Crystal	Case	Theory	Remark	Segregation energy from a substitutional site in bulk Ru (negative if bound) [eV]
V at the [1-100](11-22) STGB in hcp Ru (tilt axis [1-100], boundary plane (11-22))	substituting for Ru 2.3 Å from the boundary plane, one solute atom per 0.95 nm²	DFT (r2SCAN)	this method missed its lab check	-0.07